Calculations on a Si vacancy plus added H near the amorphous SiO2/amorphous InGaZnO4 interface (d_int = 1.8 Å (in a-SiO2, from interface #1)) with r²SCAN (remark: one site in one model; this method missed its lab check) yield a bond length O-H (q = +1) of 0.960 angstrom, a harmonic O-H stretching-mode wavenumber (q = +1) of 3839 cm-1, an anharmonic O–H stretching frequency, charge state +1 of 3668 cm-1, a harmonic O-D stretch wavenumber at charge state +1 of 2795 cm-1 and an anharmonic O-deuterium stretching vibrational frequency in the +1 charge state of 2703 cm-1.
Calculations on (V_O + H) near the interface of β-Ga2O3(-201) with overlying amorphous Al2O3 (β-Ga2O3, 6.0 Å from interface 1) with r²SCAN (remark: one site in one model; the passivant doesn't stay bonded at the defect; its depth differs with its charge; this method missed its lab check) yield a bond length O-H (q = +3) of 0.982 angstrom, a harmonic O-H stretching-mode wavenumber (q = +3) of 3417 cm-1, an anharmonic O–H stretching frequency, charge state +3 of 3156 cm-1, a harmonic O-D stretch wavenumber at charge state +3 of 2488 cm-1 and an anharmonic O-deuterium stretching vibrational frequency in the +3 charge state of 2350 cm-1.